Computed values

According to PBEsol ΔSCF on r2SCAN+rVV10 geometries, an N atom (in a molecule with no bond to the surface; bonded to 2 H and C; accepting an H bond from O, donating 2 H bonds to O) of intact adsorbed tBuNH2 on OH-terminated amorphous SiO<sub>2</sub> (4.1 OH nm⁻²) (at a coverage of 0.69/nm²) (remark: its lab check passed, but had no case like this; one small patch, and a learned potential made the glass; the surface is metastable, as it has a lower form; at best metastable, as a reacted form is lower) has an E<sub>B</sub>(N 1s) (adsorbate-free surface E<sub>vac</sub> = 0, calibrated to one experimental line) of 404.79 eV.

At the HSE06 ΔSCF on r2SCAN+rVV10 geometries level, an N atom (bonded to 2 C and Hf; accepting an H bond from O; one of 4 alike) of intact adsorbed Hf(NEt2)4 on OH-terminated amorphous Al<sub>2</sub>O<sub>3</sub> (7.2 OH nm⁻²) (at a coverage of 0.45/nm²) (remark: its lab check passed, but had no case like this; one small patch, and a learned potential made the glass; the surface is metastable, as it has a lower form; at best metastable, as a reacted form is lower) shows an E<sub>B</sub>(N 1s) (adsorbate-free surface E<sub>vac</sub> = 0, calibrated to one experimental line) of 401.79 eV.

At the HSE06 ΔSCF on r2SCAN+rVV10 geometries level, an N atom (bonded to 2 C and W, and to Si of the surface; one of 2 alike) of intact adsorbed W(NtBu)2(NMe2)2 on bare β-Si<sub>3</sub>N<sub>4</sub> (0001) surface (at a coverage of 0.67/nm²) (remark: its lab check passed, but had no case like this; the surface is metastable, as it has a lower form; partly dissociated, with a bond stretched by over 18%) shows an E<sub>B</sub>(N 1s) (adsorbate-free surface E<sub>vac</sub> = 0, calibrated to one experimental line) of 404.87 eV and a N 1s chemical shift referenced to the substrate's own N 1s line of 2.21 eV.

At the PBEsol ΔSCF on r2SCAN+rVV10 geometries level, an N atom (bonded to H and 2 C, and to Hf of the surface) of intact adsorbed HNMe2 on bare monoclinic HfO2(-111) (coverage 0.76 per nm²) (remark: its lab check passed, but had no case like this) shows an E<sub>B</sub>(N 1s) (adsorbate-free surface E<sub>vac</sub> = 0, calibrated to one experimental line) of 405.32 eV.

According to PBEsol ΔSCF on r2SCAN+rVV10 geometries, an N atom (bonded to 2 C and Zr, and to Ta of the surface; N-C 1.47 Å, N-Zr 2.40 Å, N-surface Ta 2.31 Å; one of 2 alike) of intact adsorbed ZrCp(NMe2)3 on clean cubic TaN(100) in a distorted geometry (at a coverage of 0.65/nm²) (remark: its lab check passed, but had no case like this; the thin slab distorts; the surface is metastable, as it has a lower form; the slab is probably too thin, so it may be 0.4 eV off) has a N 1s core-level binding energy relative to E<sub>F</sub> (calibrated against one experimental peak) of 399.15 eV and a N 1s chemical shift referenced to the substrate's own N 1s line of 0.52 eV.

At the r2SCAN ΔSCF on r2SCAN+rVV10 geometries level, an N atom (in H3N2; bonded to 2 H and N, and to Cu of the surface) of the adsorbed product of the step N2H4 → NHNH2* + H* (N2H4 dissociates at a bond to H) on pristine Cu(100) (at a coverage of 0.99/nm²) (remark: the product may have lower forms) shows a N 1s core-level binding energy relative to E<sub>F</sub> (calibrated against one experimental peak) of 400.36 eV.

According to PBEsol ΔSCF on r2SCAN+rVV10 geometries, an N atom (in C6H18N3Ti; bonded to 2 C and Ti; one of 3 alike) of the adsorbed product of the step O-H* + Ti(NMe2)4 → O-Ti(NMe2)3* + HNMe2 on OH/H-terminated AlN(10-10) (one OH on each top-layer Al, one H on each top-layer N) (at a coverage of 1.08/nm²) (remark: its lab check passed, but had no case like this; the surface is metastable, as it has a lower form; the product may have lower forms) has an E<sub>B</sub>(N 1s) (adsorbate-free surface E<sub>vac</sub> = 0, calibrated to one experimental line) of 402.94 eV and a N 1s chemical shift referenced to the substrate's own N 1s line of 1.07 eV.